First-principles data

- ScAuZnAl (F-43m), (110) surface, 9.1 Å film: r²SCAN D(E) averaged from about 0.2 eV below to about 0.2 eV above EF 0.417 states/eV per atom
- InGa2As2Sb (Cm): PET-OMat-S (machine-learned potential) bulk elastic modulus 50 GPa
- Ni8Cu2Au intermetallic (C2/m): PBEsol+DMFT largest lasting magnetic moment of any d shell in the paramagnetic regime 0.324 Bohr magnetons, largest instantaneous d-shell magnetic moment 1.031 Bohr magnetons, quasiparticle mass renormalisation 2.297
- Ti3NbGe5Si3 (P2), neutral Nb antisite on the Ge site (next to 8 Ge, 2 Nb, 1 Si and 3 Ti), 36-atom cell: HSE D(E) averaged from about 0.4 eV below to about 0.4 eV above EF 0.282 states/eV per atom
- NiCu4 intermetallic (I4/m), (110) surface, 4.0 Å film: r²SCAN (remark: doubtful) D(E) averaged from about 0.2 eV below to about 0.2 eV above EF 0.551 states/eV per atom
- Mg3HfNi4 (P4/mmm), (110) surface, 6.5 Å film: HISS workfunction 4.08 eV
- Au3Ag (P63/mmc): GGA-PBEsol theoretical energy gap 0.00 eV
- Ag8Au2Sn2Bi3Sb (Fmm2): rMS-RPBEl (remark: doubtful: it includes the strain energy of another functional's geometry) E_f 0.05 eV atom⁻¹